First-principles data

amorphous In-Ga-Zn-O (In:Ga:Zn = 2:3:1), O atom (bonded to 1 In and 3 Ga; to 1 In and 2 Ga without the defect; 2.67 Å from the defect) at an O vacancy with one H 6.0 Å away (charge -1; as H on metal; the missing O was bonded to 1 In and 2 Ga; the metals nearest to the vacant site are In at 2.0 Å, Zn at 2.3 Å, Ga at 2.5 Å, Ga at 3.0 Å and In at 3.1 Å) by HSE06 on r2SCAN geometries (remark: such values missed their lab check; a learned potential made the glass; it may ionize in a larger cell; metals trap two of the electrons, and in HSE06 such forms are almost never as stable as charge +1) -> nuclear quadrupole coupling constant C_Q of ¹⁷O -2.46 MHz
a-In-Ga-O (cation ratio In:Ga = 1:5), O atom (bonded to 3 Ga; 2.73 Å from the defect) at an O vacancy holding one H (charge -1; as H on metal; the missing O was bonded to 3 Ga; nearest metals Ga at 1.4 Å, Ga at 1.9 Å, Ga at 2.0 Å, Ga at 3.2 Å and Ga at 3.5 Å) by LAK on r2SCAN geometries (remark: such values missed their lab check; a learned potential made the glass; metals trap two of the electrons, and in HSE06 such forms are almost never as stable as charge +1) -> nuclear quadrupole coupling constant C_Q of ¹⁷O 4.90 MHz
a-Ga-Zn-O (cation ratio Ga:Zn = 5:1), O atom (neighbours Ga at 1.84 Å (which has 4 O), Ga at 1.89 Å (4 O), Ga at 1.96 Å (4 O); 1.68 Å from the defect) at an O vacancy holding two H (charge 0; as two H on metals; the missing O was bonded to 3 Ga; nearest metals Ga at 1.7 Å, Ga at 1.9 Å, Ga at 2.0 Å, Ga at 3.2 Å and Zn at 3.2 Å) by LAK on r2SCAN geometries (remark: such values missed their lab check; a learned potential made the glass; includes a lasting rearrangement of the glass) -> nuclear quadrupole coupling constant C_Q of ¹⁷O 6.76 MHz, quadrupolar asymmetry 0.39
a-In-Zn-O (cation ratio In:Zn = 1:2), O atom (bonded to 3 In and 1 Zn at 2.10 to 2.45 Å), no defects, quench #6 by r2SCAN with semicore states (remark: such values missed their lab check; a learned potential made the glass) -> nuclear quadrupole coupling constant C_Q of ¹⁷O 3.81 MHz